{"compound": "CrGeTe2", "space_group": "Pnnm", "system": "+1.6% biaxial strain in the (001) plane, other dimensions held", "method": "BLYP", "near-Fermi-level density of states (DOS, window half-width ≈ 0.2 eV) [states/eV per atom]": 0.242, "spin polarization ratio near the Fermi energy [%]": 99.46, "maximum local spin moment [μ_B]": 3.842}
{"compound": "MgCu2-type SrAl2", "space_group": "Fd-3m", "method": "PET-OMat-S (machine-learned potential)", "lowest zone-center optical phonon frequency (negative if imaginary) [cm-1]": 128.3}
{"compound": "In6P5As", "space_group": "C222", "method": "HSE06@PBE", "calculated min. direct gap [eV]": 0.863}
{"compound": "W2MoN3", "space_group": "R3", "system": "(0001) plane strained biaxially by +1.6%", "method": "DFT (PBE)", "near-Fermi-level density of states (DOS, window half-width ≈ 0.4 eV) [states/eV per atom]": 0.679}
{"compound": "YInGa2N4", "space_group": "I-4", "method": "SCAN", "orientationally averaged effective hole mass (harmonic average) [m_e]": 1.312}
{"compound": "ordered CdGa0.5In1.5O4", "space_group": "R-3m", "system": "keeping the Zn2GaIn3O8 lattice", "method": "HSE06@PBE", "calculated min. direct gap [eV]": 2.924}
{"compound": "ordered Ba0.5Ca0.5ZrO3", "space_group": "P4/mmm", "system": "external pressure of 10 GPa", "method": "PET-MAD-S 1.6 (machine-learned potential)", "volume [Å³ per atom]": 13.6}
{"compound": "L12 PdCu3", "method": "WC+SOC", "remark": "doubtful", "⟨vF⟩ [10⁵ m/s]": 6.886}
{"compound": "Cs2GeCl6", "space_group": "Fm-3m", "method": "GW (G₀W₀@PBE)", "calculated min. direct gap [eV]": 4.822}
{"compound": "HfPt3Si4", "space_group": "Pm", "method": "DFT (PBE)", "volume [Å³ per atom]": 16.3}
{"compound": "Hf3ZrSe8", "space_group": "P-42m", "method": "DFT (PBEsol)", "volume [Å³ per atom]": 23.0}
{"compound": "ordered Ta0.5Nb0.5Si0.75Ge0.25", "space_group": "Pm", "system": "(001) plane strained biaxially by +0.75%", "method": "DFT (PBEsol)", "near-Fermi-level density of states (DOS, window half-width ≈ 0.2 eV) [states/eV per atom]": 0.419, "strain-induced change in total energy [meV/atom]": 1.044, "mean in-plane stress (negative in compression) [GPa]": 1.315}
{"compound": "TaHf3N4", "space_group": "R-3m", "system": "external pressure of 1.5 GPa", "method": "r²SCAN+D3(BJ)", "near-Fermi-level density of states (DOS, window half-width ≈ 0.2 eV) [states/eV per atom]": 0.330}
{"compound": "Co3Ni2Si10", "space_group": "C2/m", "system": "-1% uniaxial strain along [100]", "method": "DFT (LDA)", "near-Fermi-level density of states (DOS, window half-width ≈ 0.4 eV) [states/eV per atom]": 0.214, "strain-induced change in total energy [meV/atom]": 0.986, "uniaxial stress (+ tensile, − compressive) [GPa]": -2.653}
{"compound": "ordered Ge0.5Si0.5O2", "space_group": "P321", "method": "DFT (r2SCAN)", "length of lattice vector a [Å]": 5.105, "lattice constant c [Å]": 8.888, "volumetric mass density [g/cm3]": 2.727, "mean nearest-neighbor separation [Å]": 1.659, "d_min(O–first shell) [Å]": 1.604, "longest O–neighbour distance in the first coordination sphere [Å]": 1.743}
{"compound": "TiIrO4", "space_group": "Cmmm", "method": "DFT (PBEsol)", "length of lattice vector a [Å]": 6.410, "lattice constant b [Å]": 6.449, "lattice constant c [Å]": 3.059, "volumetric mass density [g/cm3]": 7.985, "mean nearest-neighbor separation [Å]": 1.969, "d_min(Ir–first shell) [Å]": 1.969}